First-principles data

crystal, case, method, remark, "lower estimate of log10 of the relative uptake rate, W(110) vs. SiO₂, at T = 150 °C", "upper bound on log10 of the uptake-rate ratio, W(110) to SiO₂, at 150 °C"
W(110) (clean) vs. a-SiO₂ (4.1 OH nm⁻²), "initial uptake of HfCl4 after the inhibitor acetic acid (100 Pa; a layer with a one-molecule gap in each cell wherever it stays), precursor partial pressure 10 Pa", transition-state theory on optB88-vdW//r2SCAN+rVV10 (no better than guessing on published processes), "r2SCAN+rVV10 missed its lab check on sticking probabilities; first steps on ideal surfaces, not a film's selectivity; one patch of a glass that a learned potential made; the limits are for a further step that takes 1 s or no time; the slab has a lower form; this approach missed its lab check on selectivity; uptake on SiO2 may be too low; uptake on W(110) may be too low", -25.3, -15.5